wurtzite ZnO, rhodium replacing zinc (RhZn), total spin moment of 2 μB in the +1 charge state and 3 μB in the 0 charge state; DD-r2SCAN (remark: a lower electronic state was found; such values missed their lab check); E<sub>abs</sub> for electron photoemission to the conduction band from q = 0 (vertical) 3.02 eV; vertical emission energy for radiative capture of a hole by the defect in charge state 0 0.33 eV
InGaZnO<sub>4</sub> in the amorphous phase, Ga atom (bonded to 4 O and 1 H; to 4 O without the defect; 1.74 Å from the defect) at an O vacancy holding one H (charge -1; as H on metal; the missing O was bonded to 2 Ga and 1 Zn; nearest metals Ga at 1.9 Å, Zn at 2.1 Å, Ga at 2.7 Å, Ga at 3.1 Å and Zn at 3.4 Å); DFT-r2SCAN (remark: not checked against measurements; a learned potential made the glass; it may ionize in a larger cell; metals trap two of the electrons, and in HSE06 such forms are almost never as stable as charge +1; without the cell's charged background, about 0.2 eV higher per unit of positive charge; with the core hole its sign may differ); ΔE<sub>B</sub>(Ga 1s, initial state) with respect to the pristine-film Ga average 0.15 eV; initial-state Ga 1s core-level binding energy shift relative to the same atom in the defect-free structure 0.26 eV
LuSi (Cmcm, no. 63), relaxed using the r2SCAN functional, c the shortest axis and b the longest; LAK + Boltzmann transport with a constant mean free path (remark: the same calculation in r2SCAN missed its lab check; so anisotropic that a polycrystal's value can lie far from the mean); ordinary Hall coefficient R<sub>0</sub> at 295 K in a weak field parallel to a (negative for electron-like carriers) 0.243 ×10⁻¹⁰ m³/C; ordinary Hall coefficient R<sub>0</sub> at 295 K in a weak field parallel to b (negative for electron-like carriers) 0.562 ×10⁻¹⁰ m³/C; ordinary Hall coefficient R<sub>0</sub> in the low-field limit (T = 295 K, H ∥ c, negative for electrons) 1.01 ×10⁻¹⁰ m³/C; ordinary R<sub>H</sub> at 295 K (low-field limit, directional average, negative if electron-like) 0.605 ×10⁻¹⁰ m³/C
B2 LuIr (Pm-3m), r2SCAN structure; DFT-r2SCAN; average Fermi velocity 6.46 ×10⁵ m/s
reaction IrCl2(OH)⁺(g) → IrCl(OH)(g) + Cl⁺(g); ωB97M-V//ωB97X-D3(BJ) (remark: not checked against measurements); dissociation energy D_0 6.36 eV
Cu(111) (clean surface), inhibitor layer of acetylacetone (enol) (bound by Hacac → C5H7O2* + ½ H2), 0.7 molecules per nm² in a 1.48 nm² surface cell; r2SCAN+rVV10; van der Waals footprint of the molecules as a fraction of the surface area 0.21; largest opening diameter 9.5 Å; average height of each molecule's highest atom above the surface 4.6 Å
amorphous oxide of In and Zn in the atomic ratio 5:1, H atom (neighbours In at 1.83 Å (which has 4 O), In at 2.31 Å (5 O); nearest O at 2.67 and 2.77 Å) at an O vacancy holding one H (charge +1; as H on metal; the missing O was bonded to 3 In and 1 Zn; nearest metals In at 2.0 Å, Zn at 2.5 Å, In at 2.6 Å, In at 2.8 Å and In at 3.0 Å); HSE06 on r2SCAN geometries (remark: such values missed their lab check, which had only other elements; a learned potential made the glass); ²H QCC (C_Q) 0.040 MHz; EFG tensor asymmetry 0.50
a-HfO<sub>2</sub> with an OH site density of 6.7 sites/nm², methoxytrimethylsilane adsorbed, at a gas pressure of 10 Pa, in a 1.19 nm² simulation cell; transition-state theory on ωB97M-V//r2SCAN+rVV10 (remark: not checked against measurements; one patch of a glass that a learned potential made); log10 of the equilibrium fractional coverage of the molecular (non-dissociated) precursor state at 250 °C, ignoring its reactions -2.0
butanal adsorbed on bare θ-TaN(0001), ending in Ta, coverage 1.12 per nm², intact; r2SCAN+rVV10 (remark: the surface is metastable, as it has a lower form); surface preparation energy (distortion to the adsorption geometry) 0.17 eV; adsorbate contribution to the deformation energy 2.86 eV; interaction term of the adsorption energy, with adsorbate and surface in their deformed geometries -6.58 eV; change in nonlocal dispersion energy on adsorption -0.49 eV
diamond cubic Si, antimony–vacancy complex (SbSi–VSi), charge 0, spin 1/2, about Cs symmetry, nucleus: Si with 4 Si at 2.36 Å, 5.92 Å from the atom with the most spin; r2SCAN on HSE06 geometries (remark: the ground state is unsure; the isotropic part lacks core polarization); Fermi-contact hyperfine coupling a for silicon-29 -13.0 MHz; axial spin-dipolar term b of the ²⁹Si A-tensor (A∥ = a<sub>iso</sub> + 2b) -2.06 MHz
gas-phase dissociative electron attachment e⁻ + AsHMe2 → AsMe2⁻ + H; PBE0-D3(BJ)//ωB97X-D3(BJ) (remark: not checked against measurements); thermochemical threshold at 0 K 2.38 eV
bare (001) face of TiSi<sub>2</sub> in the C54 structure (Strukturbericht notation), HfCl4 adsorbed on a full inhibitor layer of pyridine (bound by pyridine → C5H4N* + H*; 3.8 per nm²), less one molecule per cell,, 1.57 nm² surface unit cell; transition-state theory on optB88-vdW//r2SCAN+rVV10 (remark: not checked against measurements; the slab has a lower form; with estimated vibrations); activation energy for molecular desorption from the Arrhenius equation at 250 °C 0.91 eV; 150 °C rate constant for desorption as the intact molecule, as log10(k/s⁻¹) 6.7; 250 °C rate constant for desorption as the intact molecule, as log10(k/s⁻¹) 8.8; 350 °C rate constant for desorption as the intact molecule, as log10(k/s⁻¹) 10.2